crystal  space group  system  theory  remark  result
TiAuZn2  -  (110) film, about 9 Å thick, with Mg for the outermost Zn  PBEsol  -  DOS within ~0.2 eV of E_F 0.596 states/eV per atom
Sc3Rh2Al  P4/mmm  (110) surface plane, film 9.1 angstroms in thickness  HISS  doubtful  DOS within ~0.2 eV of E_F 0.518 states/eV per atom
MnNiSe3  R-3  (0001) surface plane, film 10.5 angstroms in thickness  PBEsol  -  DOS within ~0.2 eV of E_F 0.655 states/eV per atom; electron spin polarization in an energy window around E_F -25.99 %; maximum site-projected spin moment 2.699 μB
Pd2NiSb6  P-31m  (10-10) surface plane, film 11.4 angstroms in thickness  PBEsol  -  DOS within ~0.2 eV of E_F 0.550 states/eV per atom
K2NaCdF6  I4/m  (100) surface plane, film 9.0 angstroms in thickness  r²SCAN  doubtful: the average over energy may be far from the value at the Fermi level itself, and can even change the other way  DOS within ~0.2 eV of E_F 1.205 states/eV per atom
lanthanum monogermanide  Cmcm  (100) surface plane, film 6.8 angstroms in thickness  PBEsol  -  DOS within ~0.2 eV of E_F 0.937 states/eV per atom
FePt4Ni4  I4/mmm  (110) surface plane, film 11.1 angstroms in thickness  HSE06  doubtful: the cells may be in different spin or electronic states, so their differences needn't come from the stated change  DOS within ~0.2 eV of E_F 0.298 states/eV per atom; electron spin polarization in an energy window around E_F -21.28 %; maximum site-projected spin moment 3.627 μB
BiMnSe3  P2_1/m  (010) surface plane, film 5.5 angstroms in thickness  HSE06  -  DOS within ~0.2 eV of E_F 0.136 states/eV per atom; electron spin polarization in an energy window around E_F 88.53 %; maximum site-projected spin moment 3.866 μB
ZrIrPtZn  I-4m2  (100) surface plane, film 6.1 angstroms in thickness  PBEsol  -  DOS within ~0.2 eV of E_F 0.887 states/eV per atom
U2Ir2Sn  P4/mbm  -  HSE06  -  DOS within ~0.2 eV of E_F 0.523 states/eV per atom; electron spin polarization in an energy window around E_F 26.22 %; maximum site-projected spin moment 1.901 μB
Mo2IrCo  P4/mmm  (110) surface plane, film 7.6 angstroms in thickness  PBEsol  -  DOS within ~0.2 eV of E_F 1.078 states/eV per atom
Ta3Nb2C5  Immm  (010) surface plane, film 8.9 angstroms in thickness  r²SCAN  -  DOS within ~0.2 eV of E_F 0.290 states/eV per atom
SrMg5Pd2  Immm  -  r²SCAN  -  DOS within ~0.2 eV of E_F 0.491 states/eV per atom
La4Y4Sc  I4/mmm  (100) surface plane, film 10.6 angstroms in thickness  PBEsol  -  DOS within ~0.2 eV of E_F 1.849 states/eV per atom
AgSn  I4/m  (101) surface plane, film 8.9 angstroms in thickness  HSE12s  -  DOS within ~0.2 eV of E_F 0.329 states/eV per atom
Pt7AlGe2  I4/mmm  -  r²SCAN  -  DOS within ~0.2 eV of E_F 0.421 states/eV per atom
Pd4AuIn  C2/m  -  HSE06  -  DOS within ~0.2 eV of E_F 0.294 states/eV per atom
Ca3AuIn3Ge2  P-62m  (10-10) surface plane, film 19.0 angstroms in thickness  HSE06  -  DOS within ~0.2 eV of E_F 0.234 states/eV per atom
CaLaPd4Ga2  P-6m2  (11-20) surface plane, film 10.9 angstroms in thickness  TM  doubtful  DOS within ~0.2 eV of E_F 0.582 states/eV per atom
Pd7GaAs2  I4/mmm  -  PBEsol  -  DOS within ~0.2 eV of E_F 0.345 states/eV per atom; Voigt–Reuss–Hill shear modulus 55.07 GPa; E_Hill 149.2 GPa; C11 224.7 GPa; C12 149.7 GPa; C13 145.1 GPa
Sr2N2F  C2/c  (010) surface plane, film 8.4 angstroms in thickness  r²SCAN  -  DOS within ~0.2 eV of E_F 0.464 states/eV per atom
YRh2Zn2  P4/mbm  (100) surface plane, film 14.4 angstroms in thickness  HSE12  -  DOS within ~0.2 eV of E_F 0.281 states/eV per atom
Y4AsTe3  I4/mmm  -  PBEsol  -  DOS within ~0.2 eV of E_F 0.424 states/eV per atom; Voigt–Reuss–Hill shear modulus 33.35 GPa; E_Hill 86.38 GPa; C11 186.3 GPa; C12 14.93 GPa; C13 19.09 GPa
Sr2Au3Ga6  P-62m  (10-10) surface, 13.6 Å film  AM05  -  DOS within ~0.2 eV of E_F 0.374 states/eV per atom